Simulation summary

A sheet of As2Se3 (P-3m1) (3 layers) was studied in r2SCAN+D3(BJ), where its electron effective mass equals 0.11 m_e.
the (10-10) Cd6S2Se3Te surface (No. 157) (19.3 Å film) was studied in DFT-r2SCAN, where its ionization potential equals 6.0 eV.
Within DFT-PBEsol, a neutral arsenic vacancy (V_{As}) (next to 3 Al and 3 In) in indium aluminum arsenide (In3AlAs4) (No. 166) (32-atom cell, from the pure elements) is found to have a formation energy of 0.7 eV.
intermetallic MnAu4Al2 (No. 139) was studied in WC, where its density of states within about 0.4 eV of the Fermi level equals 0.412 states/eV per atom and its largest spin moment on one atom equals 3.490 μB.
Within evGW0@r2SCAN, lead on the indium site (Pb_{In}) in thortveitite-type In2Si2O7 (1 in 6) is found to have a calculated widest gap near the Fermi level of 2.464 eV and a calculated gap between filled and empty levels of 1.955 eV.
Indium on the zinc site (In_{Zn}) (next to 4 Te) in HgZnSeTe (No. 115) (1 in 8) was studied in DFT-HSE06, where its substitution energy equals 1.2 eV.
Within DFT-HSE06, arsenic on the sulfur site (As_{S}) in zinc gallium sulfide (ZnGa2S4) (No. 111) (1 in 16) is found to have a lattice constant a of 5.222 Å, a lattice constant c of 5.477 Å, a mean distance from the doped site to its 3 nearest neighbours of 2.424 Å and a change in volume per atom of 1.563 %.
A neutral iron-on-platinum antisite (Fe_{Pt}) in intermetallic FeRh2Pt (No. 123) (32-atom cell) was studied in DFT-HSE06, where its density of states within about 0.4 eV of the Fermi level equals 0.486 states/eV per atom, its spin polarisation near the Fermi level equals 10.59 %, its net spin moment of the cell equals 39.47 μB and its largest spin moment on one atom equals 3.707 μB.
A neutral Mg vacancy (next to 6 Mg and 6 Sc) in Mg5Sc4 (I4/mmm) (27-atom cell, Sc-rich) was studied in DFT-PBEsol, where its formation energy equals 1.5 eV.
A (100) slab of silver cadmium aluminum sulfide (AgCd2AlS4) (No. 121) (8.6 Å film) was studied in DFT-PBEsol, where its electron affinity equals 4.8 eV.
Within DSH, calcium indium nitride (Ca3InN3) (No. 176) is found to have a calculated widest gap near the Fermi level of 1.782 eV and a calculated gap between filled and empty levels of 1.782 eV.
A (010) slab of potassium hafnium oxide (KHfO3) (No. 15) (11.4 Å film) was studied in DFT-PBEsol (remark: doubtful: the gap is so narrow that the bands may be crossed or inverted), where its calculated smallest direct gap equals 0.017 eV.
Hydrogen on the oxygen site (H_{O}) (site 3 of 4) in strontium bismuth oxide (SrBi2O4) (No. 12) (1 in 16) was studied in r2SCAN+D3(BJ), where its substitution energy equals 4.4 eV.
Within DFT-r2SCAN, tungsten on the niobium site (W_{Nb}) in niobium boride (NbB3) (No. 15) (25% W) is found to have a lattice constant a of 5.338 Å, a lattice constant b of 3.067 Å, a lattice constant c of 16.71 Å, a mean distance from the doped site to its 12 nearest neighbours of 2.401 Å and a change in volume per atom of -1.269 %.
Selenium on the arsenic site (Se_{As}) in rubidium sodium platinum arsenide (RbNaPtAs2) (No. 63) (1 in 16) was studied in DFT-r2SCAN, where its lattice constant a equals 6.765 Å, its lattice constant b equals 12.84 Å, its lattice constant c equals 5.881 Å and its change in volume per atom equals -1.427 %.
lanthanum scandium oxide (La3ScO6) (No. 38) was studied in DSH, where its calculated widest gap near the Fermi level equals 6.291 eV and its calculated gap between filled and empty levels equals 6.291 eV.
Within DFT-HSE06, the (001) intermetallic NbNi4 surface (No. 74) (18.3 Å film) is found to have a density of states within about 0.2 eV of the Fermi level of 0.337 states/eV per atom.
Within DFT-r2SCAN, a neutral rhodium vacancy (V_{Rh}) (site 1 of 2) in intermetallic Rh2Pt (No. 62) (24-atom cell, Rh-rich) is found to have a formation energy of 1.3 eV.
Magnesium on the cobalt site (Mg_{Co}) in Heusler FeCo2Ge (12.5% Mg) was studied in DFT (LDA), where its density of states within about 0.4 eV of the Fermi level equals 1.189 states/eV per atom, its spin polarisation near the Fermi level equals -62.26 %, its net spin moment of the cell equals 18.19 μB and its largest spin moment on one atom equals 2.514 μB.
MgV2O2F8 (No. 12) was studied in r2SCAN+rVV10, where its volume equals 14 Å³/atom.
Carbon on the silicon site (C_{Si}) in zirconium molybdenum silicide (Zr2MoSi2) (No. 127) (1 in 12) was studied in r2SCAN+SOC, where its substitution energy equals 2.0 eV.
Within DFT-HSE06, strontium scandium copper telluride (SrScCuTe3) (No. 11) is found to have a shortest distance between two atoms of 2.679 Å.
yttrium gallium aluminum nitride (YGa6AlN8) (No. 111) was studied in DFT-HSE06, where its calculated widest gap near the Fermi level equals 3.060 eV and its calculated gap between filled and empty levels equals 3.060 eV.
Within DFT-HSE06, the (100) Au surface (No. 12) (8.9 Å film) is found to have a density of states within about 0.4 eV of the Fermi level of 0.276 states/eV per atom.